Calculated properties

crystal	space group	functional	density of states within about 0.4 eV of the Fermi energy [states/eV per atom]
Co2NiS4	Fd-3m, cubic	GGA-PBEsol	0.522